At the r2SCAN+rVV10 and r2SCAN level, CdMgTe₂ (space group Cm) shows a highest longitudinal piezoelectric constant e of 0.15 C m⁻², a max. longitudinal piezo coefficient d of 4.0 pC/N, a maximum shear piezoelectric coefficient d of 7.0 pC/N, an absolute value of the hydrostatic piezoelectric charge coefficient of 0.1 pC/N, a maximum longitudinal piezoelectric voltage coefficient g_33* of 51.9 mV m/N and a largest electromechanical coupling k_t² of 0.5 %.

At the r2SCAN+rVV10 and HSE06 level, INbSe (space group R3m) shows a highest longitudinal piezoelectric constant e of 0.09 C m⁻², a max. longitudinal piezo coefficient d of 1.1 pC/N, a maximum shear piezoelectric coefficient d of 1.8 pC/N, an absolute value of the hydrostatic piezoelectric charge coefficient of 0.6 pC/N, a maximum longitudinal piezoelectric voltage coefficient g_33* of 15.3 mV m/N and a largest electromechanical coupling k_t² of 0.1 %.